We ran r²SCAN+rVV10 on tetragonal Sr2IrBiN (space group P4/mmm) and found that its abs(CQ) for Ir is 1129 MHz and its highest Ir NQR frequency is 564 MHz.

We ran r²SCAN with HSE06 band edges on the point defect Rb_i in rhombohedral RbLuO2 (space group R-3m) (in the growth environment that most promotes this defect) and found that its formation energy E_f of the defect with charge +1 for a Fermi level at the top of the valence band is 1.86 eV and its formation energy E_f of the defect with charge 0 for a Fermi level at the top of the valence band is 6.84 eV.

When the point defect Gd_Rb in RTP (RbTiO(PO4)) (Wyckoff site 4a, (x, y, z) = (0.12, 0.78, 0.25), atomic chemical potentials minimizing the defect formation energy) is calculated with r²SCAN with HSE06 band edges (remark: further charges may be stable), the defect formation energy E^f for a mid-gap Fermi level is -0.99 eV.

We ran r²SCAN+rVV10 shifted to the HSE06 gap on tetragonal Cs4FeSe4 (space group P4_2/nmc) and found that its optical absorption edge at 10 μm⁻¹ (direct transitions only) is 1.45 eV.

We ran HSE06 + SOC on electrons in AuSb2S2 (space group P21/m) and found that its Seebeck coefficient α for a doping density of 1e+21/cm³ at 300 K is 1 μV/K.

We ran r²SCAN + SOC on Mn2CoGa (space group Imm2) and found that its magnetocrystalline anisotropy constant is 0.19 MJ/m³ and its E_MCA is 0.021 meV per magnetic atom.

We ran r²SCAN + SOC on tetragonal CaZrCo4P4 (space group P4/mmm) and found that its orbital contribution to the Zr magnetic moment with spins oriented along the c axis is 0.009 μB, its orbital contribution to the Co magnetic moment with spins oriented along the c axis is 0.028 μB, its orbital moment of Zr for a-axis magnetisation is 0.010 μB and its orbital moment of Co for a-axis magnetisation is 0.015 μB.

We ran r2SCAN on La2PdPtGe4 (space group Amm2) and found that its electric field gradient Vzz at Pt is -5.16 ×10²¹ V/m² and its electric field gradient asymmetry η at the platinum nucleus is 0.41.

We ran r²SCAN + SOC on orthorhombic SiP and found that its intrinsic S at T = 600 K (DOS scattering model) is -541 μV/K.

We ran r2SCAN on orthorhombic Si2(CN2)N2 (space group Aea2) (remark: signs depend on the cell's orientation) and found that its electronic part of the linear electro-optic coefficient r33 is 0.20 pm/V and its electronic part of the linear electro-optic coefficient r51 is -0.27 pm/V.

When orthorhombic BaMg7Ag5 (space group Imm2) is calculated with r2SCAN, the electron population outside the atomic regions per formula unit is 0.13.

When the 193Ir Mössbauer spectrum of double perovskite Sr2YIrO6 (space group P2_1/c) is calculated with r2SCAN, the Ir Mössbauer ΔEQ is -1.50 mm/s, the electric field gradient Vzz at Ir is -8.68 ×10²¹ V/m² and the electric field gradient asymmetry η at the iridium nucleus is 0.88.

When the 193Ir Mössbauer spectrum of monoclinic LaYIr (space group C2/m) is calculated with r2SCAN, the Ir Mössbauer ΔEQ is 4.94 mm/s, the electric field gradient Vzz at Ir is 32.0 ×10²¹ V/m² and the electric field gradient asymmetry η at the iridium nucleus is 0.06.

We ran r2SCAN on tetragonal Sr5InAl2 (space group I4/mcm) and found that its electric field gradient Vzz at In is 0.53 ×10²¹ V/m², its electric field gradient asymmetry η at the indium nucleus is 0.00, its abs(CQ) for In is 9.91 MHz and its highest In NQR frequency is 1.65 MHz.

When the neutral point defect V_Sn in monoclinic Cu6Sn5 (4e site (0, 0.8, 0.25), under Sn-rich conditions) is calculated with r2SCAN (remark: ends as Cu on Sn's site, 4.7 Å from a vacancy of Cu), the variation of the total magnetic moment is 0.0 μB.

We ran G₀W₀@r²SCAN, plus r²SCAN's shift by spin-orbit coupling on LiCu3TiS4 (space group P-43m) (on the r2SCAN structure) and found that its calculated minimum direct energy gap is 3.06 eV.

When MgMn6P4 (space group P-6m2) is calculated with r²SCAN + SOC, the magnetocrystalline anisotropy constant is 0.030 MJ/m³ and the E_MCA is 0.0044 meV per magnetic atom.

When CoFeTe4 (space group P21/c) is calculated with r2SCAN, the E_form is -0.1 eV per atom.

When Y2Au2In3 (space group C2/m) is calculated with r2SCAN, the electric field gradient Vzz at Au is -8.72 ×10²¹ V/m², the electric field gradient asymmetry η at the gold nucleus is 0.90, the abs(CQ) for Au is 115 MHz and the highest Au NQR frequency is 65.0 MHz.

When SrCaPtAu (space group Amm2) is calculated with r2SCAN, the electric field gradient Vzz at Pt is -11.1 ×10²¹ V/m², the electric field gradient asymmetry η at the platinum nucleus is 0.44, the electric field gradient Vzz at Au is 20.9 ×10²¹ V/m², the electric field gradient asymmetry η at the gold nucleus is 0.04, the abs(CQ) for Au is 276 MHz and the highest Au NQR frequency is 138 MHz.

We ran r²SCAN+rVV10 with HSE06 band edges on a Ge3N4(10-10) [P31c]/Bi2O2Se(103) [I4/mmm] stack (remark: this method missed its lab check) and found that its ΔEc (Ge3N4 relative to Bi2O2Se) is 2.71 eV.

We ran r²SCAN + SOC on monoclinic InCrCl4 (space group C2/c) and found that its orbital magnetic moment of chromium with spins along the b axis is -0.017 μB and its orbital moment μL of Cr for spins parallel to [−0.86 0 1] is -0.017 μB.

When the 193Ir Mössbauer spectrum of tetragonal NiRh4Ir4 (space group I4/mmm) is calculated with r2SCAN, the Ir Mössbauer ΔEQ is -0.86 mm/s, the electric field gradient Vzz at Ir is -5.15 ×10²¹ V/m² and the electric field gradient asymmetry η at the iridium nucleus is 0.70.

We ran HSE06 + SOC on holes in monoclinic Ba5Bi2O10 (space group Cc) (remark: The holes are so heavy that they may hop rather than move in bands, which the calculation assumes) and found that its Seebeck coefficient α for a doping density of 1e+18/cm³ at 600 K is 863 μV/K, its Seebeck coefficient α for a doping density of 1e+19/cm³ at 600 K is 665 μV/K, its Seebeck coefficient α for a doping density of 1e+20/cm³ at 600 K is 466 μV/K and its Seebeck coefficient α for a doping density of 1e+21/cm³ at 600 K is 269 μV/K.

When orthorhombic Ni5Pd (space group Cmmm) is calculated with r²SCAN + SOC, the orbital moment of Pd for a-axis magnetisation is 0.024 μB and the orbital contribution to the Pd magnetic moment with spins oriented along the c axis is 0.025 μB.

We ran r2SCAN on the 193Ir Mössbauer spectrum of tetragonal SrRuIrB2 (space group I-4m2) and found that its Ir Mössbauer ΔEQ is 6.35 mm/s, its electric field gradient Vzz at Ir is 41.2 ×10²¹ V/m² and its electric field gradient asymmetry η at the iridium nucleus is 0.00.

We ran r²SCAN + SOC on RhPt6Zn (space group P4/mmm) and found that its orbital contribution to the Rh magnetic moment with spins oriented along the c axis is 0.004 μB and its orbital moment of Rh for a-axis magnetisation is 0.041 μB.

We ran r²SCAN+rVV10 with HSE06 band edges on monolayer BiOCl on NiSi2(111) (remark: this method failed a lab check: a barrier's change between two contacts, against spectra) and found that its electron barrier height is -0.209 eV.

We ran r²SCAN + SOC on orthorhombic BaCaMgSb2 (space group Cmc2_1) (remark: The undoped crystal's own electrons and holes change the coefficient by 10 μV/K or more up to 10¹⁸ per cm³ at 600 K and up to 10¹⁹ at 900 K, and the second set's often at heavier doping and lower temperature too. Those values hang on the gap, and on giving electrons and holes the same relaxation time. r2SCAN usually makes a gap too narrow. HSE06 gives these bands a gap of 0.63 eV) and found that its 300 K thermoelectric power (TEP) without doping is -28 μV/K and its 600 K thermoelectric power (TEP) without doping is -49 μV/K.

When orthorhombic LaFe2GeC (space group Cmcm) is calculated with r²SCAN + SOC, the orbital moment of Fe for a-axis magnetisation is 0.040 μB.

When tetragonal SrMn2Si2 (space group I4/mmm) is calculated with r²SCAN + SOC, the orbital contribution to the Mn magnetic moment with spins oriented along the c axis is 0.008 μB and the orbital moment of Mn for a-axis magnetisation is 0.011 μB.

We ran HSE06 + SOC on pyrite-type RuTe2 and found that its intrinsic S at T = 600 K (DOS scattering model) is -573 μV/K and its intrinsic S at T = 900 K (DOS scattering model) is -368 μV/K.